Simulation summary

DFT-r2SCAN gives orthorhombic Y₃ScAu₂ [Pmc2₁] a scandium electric field gradient (V_zz) of -1.85 ×10²¹ V/m², an asymmetry parameter η of the Sc EFG tensor of 0.06, a Sc quadrupolar coupling magnitude of 9.82 MHz and a highest NQR transition frequency for Sc of 2.10 MHz.
DFT-r2SCAN predicts that tetragonal Pb₄MgTi₂WO₁₂ [I4/mmm] has a distance to the convex hull of 26 meV atom⁻¹, a cohesive energy (E_coh) of 5.52 eV atom⁻¹, a mass density of 8.81 g cm⁻³ and a formation enthalpy with spin-orbit coupling of -2.223 eV atom⁻¹.
DFT-r2SCAN gives orthorhombic Mg₃ZnSn₂ [Ibam] a stiffness coefficient c44 of 12.1 GPa, a stiffness coefficient c55 of 16.3 GPa and a stiffness coefficient c66 of 23.6 GPa.
DFT-r2SCAN predicts that cubic Yb₂ScNbO₆ [Fm3̄m] has an ytterbium electric field gradient (V_zz) of 0.00 ×10²¹ V/m², a scandium electric field gradient (V_zz) of 0.00 ×10²¹ V/m², a niobium electric field gradient (V_zz) of 0.00 ×10²¹ V/m², an oxygen electric field gradient (V_zz) of -2.48 ×10²¹ V/m², an asymmetry parameter η of the O EFG tensor of 0.00 and an O quadrupolar coupling magnitude of 1.54 MHz.
DFT-r2SCAN predicts that rhombohedral zinc hexafluorotitanate (ZnTiF₆) [R3̄] has a m_e* of 24.00 m0.
r2SCAN+rVV10 predicts that rhombohedral BiSb₃ [R3̄m] has an ε″ (interband, 0.5 eV) of 77, an ε″ (interband, 0.75 eV) of 65, an ε″ (interband, 1 eV) of 60, an ε″ (interband, 1.25 eV) of 63, an ε″ (interband, 1.5 eV) of 46 and an ε″ (interband, 2 eV) of 46.
DFT-r2SCAN gives Ca5As3F [I4/mcm] an E_form of -1.9 eV atom⁻¹.
DFT-r2SCAN gives monoclinic YMg₁₄Ti [Pm] a bulk modulus B of 41 GPa.
r2SCAN+rVV10 predicts that triclinic C₁₆H₁₆Cl₂N₄O₆ [P1̄] has a stiffness coefficient c44 of 10.7 GPa, a stiffness coefficient c55 of 7.6 GPa, a stiffness coefficient c66 of 5.7 GPa, a stiffness coefficient c14 of 0.2 GPa, a stiffness coefficient c15 of -3.1 GPa and a stiffness coefficient c16 of -6.3 GPa.
r2SCAN+rVV10 predicts that Cs3Ce2ThS6 [C2/m] has a shortest Th–S distance of 2.82 Å, a shortest Ce–S distance of 2.90 Å and a shortest Cs–S distance of 3.47 Å.
DFT-r2SCAN gives orthorhombic YMnAl₂ [Cmcm] an ε″ (interband, 0.5 eV) of 32, an ε″ (interband, 0.75 eV) of 27, an ε″ (interband, 1 eV) of 19, an ε″ (interband, 1.25 eV) of 21, an ε″ (interband, 1.5 eV) of 26 and an ε″ (interband, 2 eV) of 22.
DFT-r2SCAN predicts that tetragonal La₂MgAg₄Zn₃ [P4̄m2] has a bulk modulus B of 69 GPa.
r2SCAN+rVV10 gives triclinic C₁₁H₇Co₂N₃O₇ [P1̄] a stiffness coefficient c44 of 23.0 GPa, a stiffness coefficient c55 of 21.8 GPa, a stiffness coefficient c66 of 15.8 GPa, a stiffness coefficient c14 of 8.5 GPa, a stiffness coefficient c15 of -2.7 GPa and a stiffness coefficient c16 of -12.2 GPa.
DFT-r2SCAN gives orthorhombic LaNi₄Si [Cmmm] a shortest Ni–Si distance of 2.37 Å and a shortest La–Ni distance of 2.81 Å.
DFT-r2SCAN gives cubic ZrTa₃C₄ [Pm3̄m] a wavelength of the dip in R(λ) of 460 nm and a reflectivity at the dip of 26 %.
r2SCAN+rVV10 predicts that tetragonal InPTe₄ [P4̄2c] has an indium electric field gradient (V_zz) of -6.02 ×10²¹ V/m², an asymmetry parameter η of the In EFG tensor of 0.51, an In quadrupolar coupling magnitude of 112 MHz, a highest NQR transition frequency for In of 18.3 MHz, a phosphorus electric field gradient (V_zz) of 0.46 ×10²¹ V/m² and an asymmetry parameter η of the P EFG tensor of 0.74.
DFT-r2SCAN predicts that Ni2As [P4/nmm] has a hyperbolic window width of 0.00 eV and a mean interband ε″ (800–2500 nm) of 27.
r2SCAN+rVV10 predicts that Cs3Na2InI6 [C2/m] has a calculated E_g^dir of 3.13 eV and a calculated E_g (with SOC) of 2.97 eV.
DFT-HSE06 gives cubic holmium arsenide (HoAs) [Fm3̄m] (remark: 4f levels left out) a calculated energy gap of 0.0 eV.
r2SCAN+rVV10 gives C26H31NO4 [P1] an average C Bader charge of 0.16 e, an average H Bader charge of 0.05 e, an average O Bader charge of -1.16 e and an average N Bader charge of -1.10 e.
r2SCAN+rVV10 gives orthorhombic NbW₃Te₆Se₂ [Pmm2] an avg. Bader vol. (Nb) of 14.4 Å3, an avg. Bader vol. (W) of 16.6 Å3, an avg. Bader vol. (Te) of 30.2 Å3 and an avg. Bader vol. (Se) of 26.2 Å3.
r2SCAN+rVV10 predicts that monoclinic Tl₃CeCl₇ [Cm] has a shortest Ce–Cl distance of 2.65 Å and a shortest Tl–Cl distance of 3.05 Å.
DFT-r2SCAN gives hexagonal Hf₄InAsN₂ [P6̄m2] a calculated energy gap of 0.0 eV.
DFT-r2SCAN gives tetragonal MgHfRh₂ [P4/mmm] a shortest Hf–Rh distance of 2.74 Å and a shortest Mg–Rh distance of 2.76 Å.